Calculated properties

formula, symmetry, theory, result, experimental value
AuSbO4, C2/c, HSE06+BSE, binding energy of the first direct exciton 1.886 eV; E_X (lowest bright state) 3.096 eV, -
RuSrBa2Se6, #148, MACE-MPA-0 (machine-learned potential), lowest zone-centre optic mode frequency (negative when imaginary) 47.32 cm-1, -
CoC2N2S2, #2, r²SCAN+rVV10, bulk elastic modulus 30 GPa, -
Al2CO, #166, SCAN+rVV10, enthalpy of formation -1.5 eV per atom, -
TiY2CaO6, #146, r²SCAN+D3(BJ)-ATM, effective mass of electrons 4.42 m₀, -
Sc2O2S, #164, LAK, enthalpy of formation -3.4 eV per atom, "Sc2O2S (hexagonal, P63/mmc): formation enthalpy -1828 kJ/mol (298 K)"
Zr2HfCa3Sb6, #8, PET-MAD-S 1.6 (machine-learned potential), bulk elastic modulus 57 GPa, -
alpha-CdSO4, #31, DFT (PBEsol), elastic-constant Debye temperature T_D 344.2 K, -